NaCl-type Al<sub>0.83</sub>Sc<sub>0.17</sub>N with Gd substituting 4.17% of the cations, zero pressure, one Al<sub>38</sub>Sc<sub>8</sub>Gd<sub>2</sub>N<sub>48</sub> SQS | r2SCAN+rVV10 (remark: the same calculation in HSE06 missed its lab check; 4f levels left out) | calculated E<sub>g</sub> (counting any defect levels): 1.96 eV
180° wall between polar domains on the (10-10) plane of wurtzite AgI, IDB*, zigzag orientation, biaxial strain ε = -3% in the plane normal to [0001] | r2SCAN+rVV10 (remark: not checked against measurements; small changes of the gap are unreliable) | calculated E<sub>g</sub> (of a single domain, on the supercell's k-mesh): 1.71 eV | calculated E<sub>g</sub> (with the walls, on the supercell's k-mesh): 1.60 eV | VBM shift relative to a single domain: -0.03 eV | conduction band offset relative to a single domain: -0.15 eV
polar orthorhombic (Pca21) Hf0.5Zr0.5O2 with Gd on 6.25% of the cation sites and compensating vacancies on 1.56% of the O sites, clamped to the polar phase's (001) plane at 0% biaxial strain, in its own lowest orientation, one quasi-random Hf15Zr15Gd2O63 cell | r²SCAN (remark: not checked against measurements; 4f levels left out) | calculated E<sub>g</sub> (counting any defect levels): 3.84 eV
centrosymmetric orthorhombic (Pbcn) HfO<sub>2</sub> with Lu dopants on 6.25% and Ta dopants on 6.25% of the metal sites, zero pressure, one Hf<sub>28</sub>Lu<sub>2</sub>Ta<sub>2</sub>O<sub>64</sub> SQS | HSE06 on r2SCAN+rVV10 geometries (remark: not checked against measurements) | calculated E<sub>g</sub> (counting any defect levels): 5.90 eV
monoclinic P21/c Hf<sub>0.25</sub>Zr<sub>0.75</sub>O<sub>2</sub> with uncompensated V_O on 6.25% of the O sites, zero pressure, one Zr<sub>24</sub>Hf<sub>8</sub>O<sub>60</sub> SQS | HSE (remark: not checked against measurements) | calculated E<sub>g</sub> (counting any defect levels): 1.39 eV
periodic (101) heterostructure of rutile-structured TiO<sub>2</sub> and ZrO<sub>2</sub>, alternating 2 and 1 cation layers, stress-free, space group P21/c | DD-PBE0 on r2SCAN+rVV10 geometries (remark: not checked against measurements; the rutile cell can't hold a distortion that may lower it) | calculated E<sub>g</sub>: 3.59 eV
rock salt GaN with compensating vacancies on 2.08% of the cation sites and compensating vacancies on 2.08% of the N sites, Ga<sub>47</sub>N<sub>47</sub> cell at its equilibrium lattice parameters | GGA-PBEsol (remark: the same calculation in HSE06 missed its lab check) | calculated E<sub>g</sub> (counting any defect levels): 0.68 eV
wurtzite-phase ZnO, (0001) thin film under -2% biaxial strain | G0W0@r2SCAN on r2SCAN+rVV10 geometries (remark: the same calculation in HSE06 missed its lab check; an electronic state is unsure) | calculated E<sub>g</sub>: 3.07 eV